{"formula": "Be4 O7 W1", "sg": "No. 216", "case": "temperature: 300, mass of: W, mass: 127.6", "xc": "Boltzmann equation in the hybrid HSE06, with W's mass set to 127.6", "off-diagonal share of the phonon thermal conductivity at room temperature in an HSE06 BTE calculation with the mass of one atomic species changed [%]": 1.00, "four-phonon scattering fraction for heat-carrying phonons at room temperature (BTE, HSE06, one element's mass changed) [%]": 3.0, "50% heat accumulation mean free path Λ_50 at room temperature from the Boltzmann transport equation (HSE06, mass substitution on one element) [nm]": 156.2, "a-axis lattice thermal conductivity at room temperature (BTE, HSE06, atomic mass of one element modified) [W/m·K]": 44.78, "HSE06 phonon thermal conductivity in the b direction at room temperature from Boltzmann transport theory with one element's mass artificially altered [W/m·K]": 44.78, "κ_lat,c (300 K, BTE, HSE06, mass substitution on one element) [W/m·K]": 44.78}
{"formula": "chalcopyrite-type NaPN₂", "case": "temperature: 300, mass of: Na, mass: 6.9", "xc": "Boltzmann equation in the hybrid HSE06, with Na's mass set to 6.9", "off-diagonal share of the phonon thermal conductivity at room temperature in an HSE06 BTE calculation with the mass of one atomic species changed [%]": 1.50, "four-phonon scattering fraction for heat-carrying phonons at room temperature (BTE, HSE06, one element's mass changed) [%]": 9.6, "50% heat accumulation mean free path Λ_50 at room temperature from the Boltzmann transport equation (HSE06, mass substitution on one element) [nm]": 68.4, "a-axis lattice thermal conductivity at room temperature (BTE, HSE06, atomic mass of one element modified) [W/m·K]": 29.60, "HSE06 phonon thermal conductivity in the b direction at room temperature from Boltzmann transport theory with one element's mass artificially altered [W/m·K]": 29.60, "κ_lat,c (300 K, BTE, HSE06, mass substitution on one element) [W/m·K]": 24.20}
{"formula": "delafossite CuAlO2", "sg": "R-3m", "case": "temperature: 300, grain: 20, mass of: Cu, mass: 254.0", "xc": "Boltzmann equation in the hybrid HSE06, with Cu's mass set to 254", "off-diagonal share of the phonon thermal conductivity at room temperature in an HSE06 BTE calculation with the mass of one atomic species changed [%]": 0.26, "four-phonon scattering fraction for heat-carrying phonons at room temperature (BTE, HSE06, one element's mass changed) [%]": 10.0, "50% heat accumulation mean free path Λ_50 at room temperature from the Boltzmann transport equation (HSE06, mass substitution on one element) [nm]": 117.8, "a-axis lattice thermal conductivity at room temperature (BTE, HSE06, atomic mass of one element modified) [W/m·K]": 50.62, "HSE06 phonon thermal conductivity in the b direction at room temperature from Boltzmann transport theory with one element's mass artificially altered [W/m·K]": 50.62, "κ_lat,c (300 K, BTE, HSE06, mass substitution on one element) [W/m·K]": 69.93}
{"formula": "ErHS", "sg": "P-6m2", "case": "temperature: 300, grain: 20, mass of: S, mass: 79.0", "xc": "Boltzmann equation in the hybrid HSE06, with S's mass set to 79", "off-diagonal share of the phonon thermal conductivity at room temperature in an HSE06 BTE calculation with the mass of one atomic species changed [%]": 0.07, "four-phonon scattering fraction for heat-carrying phonons at room temperature (BTE, HSE06, one element's mass changed) [%]": 11.0, "50% heat accumulation mean free path Λ_50 at room temperature from the Boltzmann transport equation (HSE06, mass substitution on one element) [nm]": 74.6, "a-axis lattice thermal conductivity at room temperature (BTE, HSE06, atomic mass of one element modified) [W/m·K]": 29.27, "HSE06 phonon thermal conductivity in the b direction at room temperature from Boltzmann transport theory with one element's mass artificially altered [W/m·K]": 29.27, "κ_lat,c (300 K, BTE, HSE06, mass substitution on one element) [W/m·K]": 22.56}
{"formula": "Ag2 Ir1 Rh1 S4", "sg": "No. 164", "case": "temperature: 300, mass of: Rh, mass: 27.0", "xc": "Boltzmann equation in the hybrid HSE06, with Rh's mass set to 27", "off-diagonal share of the phonon thermal conductivity at room temperature in an HSE06 BTE calculation with the mass of one atomic species changed [%]": 0.31, "four-phonon scattering fraction for heat-carrying phonons at room temperature (BTE, HSE06, one element's mass changed) [%]": 19.4, "50% heat accumulation mean free path Λ_50 at room temperature from the Boltzmann transport equation (HSE06, mass substitution on one element) [nm]": 73.6, "a-axis lattice thermal conductivity at room temperature (BTE, HSE06, atomic mass of one element modified) [W/m·K]": 29.83, "HSE06 phonon thermal conductivity in the b direction at room temperature from Boltzmann transport theory with one element's mass artificially altered [W/m·K]": 29.83, "κ_lat,c (300 K, BTE, HSE06, mass substitution on one element) [W/m·K]": 16.20}